DFT results

- hydrogenated amorphous SiCN with 21 atomic percent hydrogen (simulated as Si₄₆N₃₂C₂₆H₂₈), reaction Si-H + HCl → Si-Cl + H2 of one molecule with one Si-H bond, for the bond with the lowest-energy transition state found: rev-vdW-DF2 on r2SCAN+rVV10 geometries (remark: barely checked against measurements; the glass is a bond-switching model; this glass's gap and easiest reactions may be those of defects; probably about 0.2 eV too low, to judge by coupled cluster on molecules) activation barrier (from the molecule's lowest state beside the bond) 0.89 eV
- rutile TiO₂ codoped with 1 La_Ti and 1 Cl_O per 16 f.u., energetically most favorable arrangement found, stress-free monoclinic cell (Cm): r2SCAN+rVV10 (remark: not checked against measurements; the rutile cell can't hold a distortion that may lower it; its symmetry isn't settled) effective coordination number of La 5.8, largest displacement of La from its ideal site 0.30 Å, largest displacement of O from its ideal site 0.47 Å, largest displacement of Cl from its ideal site 0.15 Å
- SiH₃SiH₂ adsorbed on the Co/Si-terminated (100) surface of CoSi at an acetylacetonate precoverage of 2.6 nm⁻², 1.56 nm² cell, acac: acetylacetonate: rev-vdW-DF2 (remark: this method missed its lab check on clean surfaces) formation energy (against SiH4(g) and H2(g)) -0.74 eV
- MoCl₄* dissociation into MoCl₃* and Cl* on the Si-terminated (112) surface of tetragonal MoSi₂ with 7.3 preadsorbed H atoms per nm², surface cell area 1.24 nm²: optB88-vdW//rev-vdW-DF2 (remark: the same calculation in rev-vdW-DF2 missed its lab check on clean surfaces' barriers; the layer rearranges into a higher form than its reference, and a lower one may exist) activation barrier from the adsorbed reactant 0.16 eV, energy of the transition state relative to the gas-phase reactant -1.85 eV, energy of the transition state less that on the clean surface, both relative to the gas 0.79 eV